Computed values

* CsCuS6 (P-1, No. 2): r2SCAN+rVV10 hole mass (at 8° from [101]) 1.3 m_e, hole mass (at 25° from the normal to the bc plane) 2.0 m_e, hole mass (normal to the ac plane) 3.7 m_e
* Ca2SiSe4 (Pnma, No. 62): r2SCAN+rVV10 shifted to the HSE06 gap onset of direct absorption at 1 per μm 3.82 eV, calculated onset above band gap 0.36 eV, onset of direct absorption at 10 per μm 4.21 eV, direct absorption at 589 nm 0.00 per μm, efficiency of an ideal solar cell 0.5 μm thick by direct absorption 0.4 %
* La3GeBi (Cmcm): r2SCAN+rVV10 volume 33.0 Å³/atom
* Zr5TaSi4 (P4/m, No. 83): r²SCAN states at Fermi level with spin-orbit coupling 0.58 per eV per atom, cohesive energy with spin-orbit coupling 6.30 eV/atom
* MgRh6SiP3 (P-6m2, No. 187): r²SCAN permittivity at 633 nm (ε1) 6.4, permittivity at 633 nm (ε2) 19
* Zr2TaSe6 (C2/m, No. 12): r2SCAN+rVV10 quadrupole coupling size (Ta) 1109 MHz, highest NQR line (Ta) 228 MHz
* Si2PoSe3 (Cm, No. 8): r2SCAN+rVV10 formation energy -0.30 eV/atom
* Pd8In2Ga (Immm, No. 71): r²SCAN resistivity times mean free path along worst axis 20.2 ×10⁻¹⁶ Ω m²
* InAlVF6 (P312, No. 149): r2SCAN+U electron effective mass 0.94 m_e
* Pd15PtZn4 (P4/mmm): r²SCAN states at the Fermi level per eV per atom of its element (Pd 4d) 1.27, states at the Fermi level per eV per atom of its element (Pt 5d) 1.74, states at the Fermi level per eV per atom of its element (Zn 3d) 0.016
* Ni3Sb2 (Ibam, No. 72): r²SCAN interband ε2 (3 eV) 13, interband ε2 (5 eV) 7.0
* YSc3Zn2 (Pmc21): r²SCAN bulk modulus 65 GPa